Calculated properties

crystal & space group & case & method & result \\
\hline
Na4Be2SnSi6O18·2H2O & C2/c & - & r²SCAN & average Bader volume of Na 8.9 Å³; average Bader volume of Be 1.3 Å³; average Bader volume of Sn 9.6 Å³; average Bader volume of H 1.8 Å³; average Bader volume of Si 2.8 Å³; average Bader volume of O 16.8 Å³ \\
Al5AuPtLa & Imm2 & - & r²SCAN & average La Bader charge 1.54 e; average Pt Bader charge -4.28 e; average Au Bader charge -3.56 e; average Al Bader charge 1.26 e \\
ZrNi2Al5 & I4/mmm & - & r²SCAN & average Zr Bader charge 0.84 e; average Ni Bader charge -2.33 e; average Al Bader charge 0.76 e \\
Rh4LaO8 & R-3m & - & r²SCAN & mean imaginary dielectric constant ε₂ due to interband transitions at wavelengths of 800 to 2500 nm 1.6 \\
InEu2 & Pnma & - & r²SCAN & density of states at the Fermi level 1.43 per eV per atom \\
PaBa2Rb3O6 & C2/m & - & r2SCAN shifted to the HSE06 gap & long-wavelength index of refraction 1.82; ion-clamped dielectric constant 3.31; real part of the complex refractive index at 589 nm 1.85; zero-frequency electronic birefringence Δn(0) 0.049; double refraction for 589 nm light 0.054; Abbe value 36 \\
La3Y2Mg & P4/mmm & - & r²SCAN & unscreened Drude plasma frequency ħω_p 2.71 eV; smallest eigenvalue of the unscreened plasma frequency tensor 1.45 eV; lowest bulk plasmon energy 10.45 eV; Q_LSP (−ε′/ε″) at 633 nm 0.31; total solar absorptance of an opaque surface 38 %; visible light transmittance of a 10 nm film 25 % \\
VScLiCl6 & P-31c & - & r2SCAN+U & magnetic moment per atom 0.3 μB/atom \\
Sn8MgLa2 & P4/mmm & - & r²SCAN & CIELAB lightness L* 88; CIELAB a* 1; yellowness (b*) 4; metric chroma C*ab 4 \\
PtSrSb & I4_1md & - & r2SCAN+rVV10 & V/N 26 Å^3/atom \\
MnNi6Sn & P-6m2 & - & r²SCAN & Mn 3d electron count per atom (filled states) 5.6; centre of gravity of the occupied Mn 3d states with respect to the Fermi energy -2.76 eV; Ni 3d electron count per atom (filled states) 8.9; centre of gravity of the occupied Ni 3d states with respect to the Fermi energy -2.06 eV; Sn 5s electron count per atom (filled states) 1.4; centre of gravity of the occupied Sn 5s states with respect to the Fermi energy -8.92 eV \\
MnSc3Si3 & C2/m & - & r²SCAN & relative change in magnetic moment per unit volumetric strain, (dM/M)/(dV/V) 1.24; inverse volume compressibility 102 GPa \\
Sn2Cu2Ce & P4/nmm & - & r²SCAN & average Bader volume of Ce 22.8 Å³; average Bader volume of Cu 16.7 Å³; average Bader volume of Sn 24.7 Å³ \\
RbLaSiTe4 & P21/m & - & r2SCAN+rVV10 & conduction-band effective mass 0.56 m₀ \\
NaU3O5S3 & P-62m & - & r²SCAN & conduction-band effective mass 1.60 m₀ \\
BiFr4SbCl12 & P4/mmm & - & r2SCAN+rVV10 & average Fr Bader charge 0.89 e; average Bi Bader charge 1.71 e; average Sb Bader charge 2.32 e; average Cl Bader charge -0.63 e \\
ZrHfB4 & Immm & - & r²SCAN & Hf 5d electron count per atom (filled states) 3.0; centre of gravity of the occupied Hf 5d states with respect to the Fermi energy -4.12 eV; Zr 4d electron count per atom (filled states) 3.0; centre of gravity of the occupied Zr 4d states with respect to the Fermi energy -3.91 eV; B 2p electron count per atom (filled states) 2.5; centre of gravity of the occupied B 2p states with respect to the Fermi energy -5.10 eV \\
HfCoPtZn & F-43m & - & r²SCAN & Hf 5d electron count per atom (filled states) 3.3; centre of gravity of the occupied Hf 5d states with respect to the Fermi energy -3.01 eV; Co 3d electron count per atom (filled states) 7.8; centre of gravity of the occupied Co 3d states with respect to the Fermi energy -2.14 eV; Pt 5d electron count per atom (filled states) 8.9; centre of gravity of the occupied Pt 5d states with respect to the Fermi energy -4.16 eV \\
Mo3V2Nb & P4/mmm & - & r²SCAN & imaginary part of the interband dielectric function at 0.5 eV 74; imaginary part of the interband dielectric function at 0.75 eV 42; imaginary part of the interband dielectric function at 1 eV 33; imaginary part of the interband dielectric function at 1.25 eV 32; imaginary part of the interband dielectric function at 1.5 eV 31; imaginary part of the interband dielectric function at 2 eV 27 \\
V5Ti3Li4O16 & P1 & - & r2SCAN+U & V/N 10 Å^3/atom \\
Hf3PuNa4S8 & R-3m & - & r²SCAN & Pu spin moment magnitude (with SOC) 4.60 μB \\
SnCuLi2 & F-43m & 119Sn Mössbauer spectrum & r²SCAN & Sn IS vs. CaSnO3 or SnO2 1.76 mm/s; Sn Mössbauer ΔEQ 0.00 mm/s \\
PtBaAsO6 & P312 & - & r²SCAN & Pt spin moment magnitude (with SOC) 0.28 μB; total spin moment M_spin with spin–orbit coupling (SOC) 0.93 μB per formula unit \\
In2Au5Pd & Pbam & - & r²SCAN & G 17.6 GPa; modulus of elasticity 50.6 GPa; Poisson coefficient 0.44; crystallographic density Dx 15.3 g/cm^3; inverse volume compressibility 135 GPa; universal anisotropy factor AU 0.96 \\